According to transition-state theory on optB88-vdW//r2SCAN+rVV10, MoCl5 adsorbed on a full inhibitor layer of acetone (bound by acetone → C3H5O* + ½ H2; 4.7 per nm²), less one molecule per cell, on pristine W(110) (supercell area of 1.48 nm²) (remark: not checked against measurements; the inhibitors move aside, over an unknown barrier; with estimated vibrations) has an Arrhenius E_a for molecular desorption at 400 °C of 2.67 eV, a log10 k_des (k_des in s⁻¹) for desorption of the intact molecule at 250 °C of -7.1, a log10 k_des (k_des in s⁻¹) for desorption of the intact molecule at 400 °C of -1.3 and a log10 k_des (k_des in s⁻¹) for desorption of the intact molecule at 550 °C of 2.3.
According to transition-state theory on rev-vdW-DF2//r2SCAN+rVV10, the reaction Ru(EtCp)* + H2 → RuH* + EtCpH on methylated amorphous SiO2 (a model of SiOCH), with 2.8 Si-CH3 and 1.4 OH per nm², carrying the product of O-H* + Ru(EtCp)(NC4H4) → O-Ru(EtCp)* + pyrrole (supercell area 1.45 nm², p_gas = 10 Pa) (remark: not checked against measurements; from a constrained structure, not a true saddle; one patch of a glass that a learned potential made; the adsorbed and transition states count from slightly different forms of the surface; the reference surface relaxed to a lower form; the slab may have a lower form; with estimated vibrations) has an activation energy for reaction out of the adsorbed state from the Arrhenius equation at 250 °C of 0.98 eV and a log k (base 10, k in s⁻¹) for the surface reaction from the adsorbed state at 250 °C of 3.6.
At the transition-state theory on optB88-vdW//r2SCAN+rVV10 level, the reaction [C12H28NSi]* + HfCl4 → Cl* + [C12H28NSi]HfCl3* at a full inhibitor layer of (dimethylamino)dimethyl(octyl)silane (bound by SiMe2(nOct)(NMe2) → SiC12H28N* + ½ H2; 1.9 per nm²) on pristine Ru(0001) (supercell area 1.57 nm², p_gas = 10 Pa) (remark: not checked against measurements; an unconfirmed saddle; the product can fall back, so it assumes a further step that takes 1 s; with estimated vibrations) shows a log10 of the net rate per site in s⁻¹ at 150 °C, ignoring competing reactions of -14.7, a log10 of the net rate per site in s⁻¹ at 250 °C, ignoring competing reactions of -14.5 and a log10 of the net rate per site in s⁻¹ at 350 °C, ignoring competing reactions of -14.4.
At the transition-state theory on optB88-vdW//r2SCAN+rVV10 level, H2 adsorbed on a full inhibitor layer of methanethiol (bound by MeSH → CH3S* + ½ H2; 6.2 per nm²) on clean TiN (100) facet (supercell area 1.78 nm², p_gas = 10 Pa) (remark: r2SCAN+rVV10 missed its lab check on layers' densities and losses) shows a log10 of the equilibrium fractional coverage of the molecular (non-dissociated) precursor state at 250 °C, ignoring its reactions of -10.2.
According to ωB97M-V//r2SCAN+rVV10, the reaction [C6H5N]H* + Hf(NMe2)4 → [C6H5N]Hf(NMe2)3* + HNMe2 (Hf(NMe2)4 = tetrakis(dimethylamido)hafnium) at a full inhibitor layer of aniline (bound by aniline → C6H6N* + H*; 1.7 per nm²) on unpassivated a-HfO₂ slab without adsorbates (supercell area of 1.19 nm²) (remark: not checked against measurements; one patch of a glass that a learned potential made) has a ΔE_TS (vs. separated reactants) of 0.23 eV, an activation barrier relative to the adsorbed state of 2.19 eV, an adsorbed-product state energy with respect to the isolated reactants of -0.78 eV and a reaction energy including product desorption, relative to the separated reactants of -0.40 eV.
At the r2SCAN+rVV10 level, MoOCl4 adsorbed on Ge(100)-(2×1) with two H per dimer, one on each dimer atom (supercell area of 1.28 nm²) (remark: an electron probably moves on adsorption) shows a shift in the slab cell's dipole moment caused by adsorption (positive end towards vacuum counted as positive) of -0.97 e Å, a ZPE correction to the adsorption energy of 0.00 eV and a ΔS_ads (harmonic, 250 °C, 1 bar) of -159 J/(mol K).
At the transition-state theory on optB88-vdW//r2SCAN+rVV10 level, the reaction Ru(EtCp)* + H2 → RuH* + EtCpH on AlN(0001), with NH2 on three in four of the top Al atoms and NH3 on the rest, carrying the product of N-H* + Ru(EtCp)(NC4H4) → N-Ru(EtCp)* + pyrrole (1.00 nm² cell, gas at 10 Pa) (remark: not checked against measurements; a higher saddle may lie on the way; the polar slab has an unscreened field; the precursor's own reaction is doubtful; with estimated vibrations) shows a log k (base 10, k in s⁻¹) for the surface reaction from the adsorbed state at 250 °C of -1.3.
According to r2SCAN+rVV10, the reaction [C4H9O3P]* + Hf(NMe2)4 → NMe2* + [C4H9O3P]Hf(NMe2)3* (Hf(NMe2)4 = tetrakis(dimethylamido)hafnium) at a full inhibitor layer of butylphosphonic acid (bound by BuPO3H2 → PC4H10O3* + H*; 2.8 per nm²), less one molecule per cell, on wurtzite-type CoO(0001) surface with a bridging OH coverage of 5.7 nm⁻² (model of the native oxide of Co) (supercell area of 1.40 nm²) (remark: not checked against measurements; in the adsorbed product the ligand only bridges to the surface) has an adsorbed-product state energy with respect to the isolated reactants of -0.75 eV.
At the transition-state theory on r2SCAN+rVV10 level, MoO2Cl2 adsorbed on a full inhibitor layer of (dimethylamino)trimethylsilane (bound by SiMe3(NMe2) → SiC5H14N* + ½ H2; 0.9 per nm²) on bare NiSi(010), in the setting Pnma, whose b is the shortest axis (1.13 nm² cell) (remark: not checked against measurements; the slab has a lower form; with estimated vibrations) shows an Arrhenius E_a for molecular desorption at 400 °C of 2.80 eV, a log10 of the frequency factor for molecular desorption in s⁻¹ at 400 °C of 18.2, a log10 k_des (k_des in s⁻¹) for desorption of the intact molecule at 250 °C of -8.8, a log10 k_des (k_des in s⁻¹) for desorption of the intact molecule at 400 °C of -2.7 and a log10 k_des (k_des in s⁻¹) for desorption of the intact molecule at 550 °C of 1.1.
At the transition-state theory on optB88-vdW//r2SCAN+rVV10 level, the reaction Ru(tmm)(CO)3 → Ru(tmm)(CO)2* + CO* (Ru(tmm)(CO)3 = tricarbonyl(trimethylenemethane)ruthenium) at a full inhibitor layer of aniline (bound by aniline → C6H6N* + ½ H2; 5.4 per nm²), less one molecule per cell, on bare Cu(111) (1.48 nm² cell, gas at 10 Pa) (remark: not checked against measurements; a surface atom is drawn up, over an unknown barrier; from a constrained structure, not a true saddle; the final products' energy is unknown; with estimated vibrations) shows a log10 of the net rate per site in s⁻¹ at 150 °C, ignoring competing reactions of -30.1, a log10 of the net rate per site in s⁻¹ at 250 °C, ignoring competing reactions of -24.5 and a log10 of the net rate per site in s⁻¹ at 350 °C, ignoring competing reactions of -20.7.
At the transition-state theory on optB88-vdW//r2SCAN+rVV10 level, the reaction HfCl4 → HfCl3* + Cl* at a full inhibitor layer of aniline (bound by aniline + OH* → C6H6N* + H2O; 4.9 per nm²), less one molecule per cell, on (0001)-oriented wurtzite ZnO with a hydroxyl-terminated surface carrying 5.6 bridged OH groups/nm² (supercell area 1.44 nm², p_gas = 10 Pa) (remark: not checked against measurements; from a constrained structure, not a true saddle; the polar slab has an unscreened field; the top may be a constrained point on the way into the layer; with estimated vibrations) shows an activation energy for reaction out of the adsorbed state from the Arrhenius equation at 250 °C of 1.09 eV, a log k (base 10, k in s⁻¹) for the surface reaction from the adsorbed state at 250 °C of 1.1 and a base-10 logarithm of the reactive sticking coefficient, 250 °C of -9.5.
At the rev-vdW-DF2//r2SCAN+rVV10 level, the reaction [C5H7O2]* + Zr(NMe2)4 → NMe2* + [C5H7O2]Zr(NMe2)3* (Zr(NMe2)4 = tetrakis(dimethylamido)zirconium) at a full inhibitor layer of acetylacetone (enol) (bound by Hacac + OH* → C5H7O2* + H2O; 3.0 per nm²) on hydroxylated m-ZrO₂(1̄11) surface (4.5 bridging OH/nm²) (supercell area of 1.33 nm²) (remark: not checked against measurements; a higher saddle may lie on the way; an unconfirmed saddle) shows a ΔE_TS (vs. separated reactants) of 2.10 eV and an activation barrier relative to the adsorbed state of 2.66 eV.